Within PBE0-D3(BJ)//ωB97X-D3(BJ), the gas-phase dissociative ionization e⁻ + TiEt4 → TiEt3⁺ (rearranged) + C2H5 + 2 e⁻ (remark: not checked against measurements) is found to have a thermochemical threshold Eth(0 K) of 7.85 eV.
Within ωB97M-V//ωB97X-D3(BJ), the gas-phase dissociative ionization e⁻ + CoCp(C4H6) → Co(C4H6)⁺ + Cp + 2 e⁻ (ligand: butadiene) (remark: not checked against measurements) is found to have a thermochemical threshold Eth(0 K) of 9.98 eV.
Within CCSD(T)//ωB97X-D3(BJ), the gas-phase dissociative electron attachment e⁻ + PCl2(NHtBu) → PCl2 + NHtBu⁻ (remark: not checked against measurements) is found to have a thermochemical threshold Eth(0 K) of 2.52 eV.
Within ωB97M-V//ωB97X-D3(BJ), the gas-phase dissociative ionization e⁻ + LaCp2Br → LaCpBr + Cp⁺ + 2 e⁻ (remark: not checked against measurements) is found to have a thermochemical threshold Eth(0 K) of 12.84 eV.
Within PBE0-D3(BJ)//ωB97X-D3(BJ), the gas-phase dissociative ionization e⁻ + S(NEt2)2 → S(NEt2)⁺ + NEt2 + 2 e⁻ (remark: not checked against measurements) is found to have a thermochemical threshold Eth(0 K) of 9.38 eV.
the gas-phase dissociative ionization e⁻ + GeCl3(OMe) → GeCl3 + OCH3⁺ (rearranged) + 2 e⁻ was studied in CCSD(T)//ωB97X-D3(BJ) (remark: not checked against measurements), where its thermochemical threshold Eth(0 K) equals 10.96 eV.
Within PBE0-D3(BJ)//ωB97X-D3(BJ), TiCl3(CF3COCHCOCF3) + e⁻ → TiCl3 + [CF3COCHCOCF3]⁺ (rearranged) + 2 e⁻, gas phase (hfac: hexafluoroacetylacetonato) (remark: not checked against measurements) is found to have a thermochemical threshold Eth(0 K) of 13.73 eV.
Within r²SCAN-D4//ωB97X-D3(BJ), the gas-phase dissociative electron attachment e⁻ + Y(NMe2)2(OH) → Y(NMe2)2⁻ + OH (remark: not checked against measurements) is found to have a thermochemical threshold Eth(0 K) of 4.61 eV.
the gas-phase dissociative electron attachment e⁻ + SbCl2(NEt2) → SbCl2⁻ + NEt2 was studied in CCSD(T)//ωB97X-D3(BJ) (remark: not checked against measurements; a ground state's spin is unsure), where its thermochemical threshold Eth(0 K) equals 0.59 eV.
Within r²SCAN-D4//ωB97X-D3(BJ), the gas-phase ion-pair formation e⁻ + V(SiMe3)Cl3 → V(SiMe3)Cl2⁺ (rearranged) + Cl⁻ + e⁻ (remark: not checked against measurements) is found to have a thermochemical threshold Eth(0 K) of 6.86 eV.
the gas-phase dissociative electron attachment e⁻ + BCl2(hfac) → BCl2⁻ + hfac (hfac: hexafluoroacetylacetonato) was studied in PBE0-D3(BJ)//ωB97X-D3(BJ) (remark: not checked against measurements), where its thermochemical threshold Eth(0 K) equals 4.23 eV.
the gas-phase dissociative ionization e⁻ + Co(EtCp)F → CoF⁺ + EtCp + 2 e⁻ was studied in ωB97M-V//ωB97X-D3(BJ) (remark: not checked against measurements), where its thermochemical threshold Eth(0 K) equals 12.19 eV.
the gas-phase ion-pair formation e⁻ + LaCl3(PMe3) → LaCl3⁻ + PMe3⁺ + e⁻ was studied in B2GP-PLYP-D3(BJ)//ωB97X-D3(BJ) (remark: not checked against measurements), where its thermochemical threshold Eth(0 K) equals 7.65 eV.
the gas-phase dissociative ionization e⁻ + InCl2(NMe3) → InCl(NMe3)⁺ + Cl + 2 e⁻ was studied in CCSD(T)//ωB97X-D3(BJ) (remark: not checked against measurements), where its thermochemical threshold Eth(0 K) equals 10.18 eV.
the gas-phase dissociative electron attachment e⁻ + ScCl3(PMe3) → ScCl3⁻ + PMe3 was studied in r²SCAN-D4//ωB97X-D3(BJ) (remark: not checked against measurements), where its thermochemical threshold Eth(0 K) equals -0.24 eV.
the gas-phase DEA channel Nb(CF3)Cl4 + e⁻ → NbCl4⁻ + CF3 was studied in r²SCAN-D4//ωB97X-D3(BJ) (remark: not checked against measurements), where its thermochemical threshold Eth(0 K) equals -0.90 eV.